## K2HgSe2 [C2/m]
r²SCAN+rVV10 results
absolute value of eQV_zz/h at the mercury nucleus: 681 MHz
highest pure quadrupole resonance frequency of mercury: 340 MHz

## Mg₂TiIr₅Si₂ [P4/mbm]
DFT-r2SCAN results
ηQ(Si): 0.20

## ThCr2Si2-type BaRh₂As₂
DFT-r2SCAN results
electronic contribution to the heat capacity: 2.0 J/(mol K)

## Lu3AlO6 [Cmc21], Si on Al's site, in the growth that favours it most
r²SCAN with HSE06 band edges results
remark: further charges may be stable
defect formation energy E^f for a mid-gap Fermi level: -0.99 eV

## NaTl₂HgCl₅ [Cmc2₁]
r²SCAN+rVV10 results
main component Vzz of the EFG tensor at Hg: -13.0 ×10²¹ V/m²
ηQ(Hg): 0.73

## CaAu₂GaAl [I4̄m2]
DFT-r2SCAN results
absolute value of eQV_zz/h at the gold nucleus: 119 MHz
highest pure quadrupole resonance frequency of gold: 60.0 MHz

## TiAuZn₆ [P4/mmm]
DFT-r2SCAN results
main component Vzz of the EFG tensor at Au: -4.82 ×10²¹ V/m²
ηQ(Au): 0.00

## BiSbTe3 [P2/m], holes
r²SCAN+SOC results
remark: The undoped crystal's own electrons and holes change the coefficient by 10 μV/K or more up to 10¹⁹ per cm³ at 300 K, up to 10²⁰ at 600 K and up to 10²⁰ at 900 K, and the second set's often at heavier doping and lower temperature too. Those values hang on the gap, and on giving electrons and holes the same relaxation time. r2SCAN usually makes a gap too narrow. HSE06 gives these bands a gap of 0.12 eV
S (600 K, doping 1e+21 cm⁻³): 66 uV/K